Formula  Space group  Theory  Remark  Result
CaSc5Pt6  Cmmm  r2SCAN  metallic, and in good metals electrons carry most of the heat  bulk-to-shear modulus ratio 3.32; longitudinal wave speed cL 4.10 km/s; transverse sound velocity 1.90 km/s; average elastic wave velocity vm 2.14 km/s; Debye temperature (ΘD) 242 K; κ_min 0.64 W m⁻¹ K⁻¹
Ti2NbTe  P4/mmm  r2SCAN  -  Te 5p orbital occupancy per atom 4.3; barycentre of the filled part of the Te 5p band referenced to the Fermi energy -4.99 eV
Rh3Se2  C2/c  r2SCAN  -  Rh 4d partial density of states at the Fermi level per eV per Rh atom 0.86; Se 4p partial density of states at the Fermi level per eV per Se atom 0.25
C20H20O6  P-1  r2SCAN+rVV10  -  conduction-band effective mass 4.70 m_0
Y2CS  R-3m  r2SCAN  -  hole effective mass in the ab plane 0.49 m_0; hole effective mass along the c axis 0.51 m_0
Pb(NH3)2F2  C2/m  r2SCAN+rVV10  -  conduction-band effective mass 0.71 m_0
POCl2F  P21/c  r2SCAN+rVV10  -  pressure coefficient of the band gap dE_g/dP 38.5 meV/GPa; theoretical slope of Eg versus the natural logarithm of volume -0.40 eV; theoretical V(∂Eg^dir/∂V) -0.57 eV; modulus of hydrostatic compression 10.5 GPa
NiGe2  C2/m  r2SCAN  -  CIE 1976 lightness 81; a* 2; b* 3; C* (CIELAB color) 4
CaInSb  I4/mmm  r2SCAN+rVV10  -  average volume per atom 28.4 Å³ per atom
PtZnAl  Cmcm  r2SCAN  -  absorption cross section per unit volume of a small sphere in water from 400 to 700 nm 21 μm²/μm³; absorption cross section per unit volume of a small sphere in water from 700 to 1350 nm 4.3 μm²/μm³
(C4H8N10)Cl2·2H2O  P-1  r2SCAN+rVV10  -  compression modulus 19 GPa
BiSc2NbO8  Cmmm  HSE06  -  theoretical band-gap energy 1.86 eV
Ba4Sc3O10  I4/mmm  r2SCAN  -  G 47.2 GPa; elastic modulus (E) 124 GPa; Poisson's ratio 0.31; crystal density 5.35 g/cm^3; modulus of hydrostatic compression 111 GPa; universal anisotropy 0.54
K2Mg3SiAs4  C222  r2SCAN+rVV10  -  mean Bader charge on potassium atoms 0.81 e; mean Bader charge on magnesium atoms 1.59 e; mean Bader charge on silicon atoms 0.78 e; mean Bader charge on arsenic atoms -1.79 e
Sc3Hf4ZrN8  R-3m  r2SCAN  -  Sc 3d orbital occupancy per atom 1.6; barycentre of the filled part of the Sc 3d band referenced to the Fermi energy -4.14 eV; Hf 5d orbital occupancy per atom 2.3; barycentre of the filled part of the Hf 5d band referenced to the Fermi energy -4.82 eV; Zr 4d orbital occupancy per atom 2.5; barycentre of the filled part of the Zr 4d band referenced to the Fermi energy -4.31 eV
K2BaPu3O12  P-1  r2SCAN+U  -  average volume per atom 17.5 Å³ per atom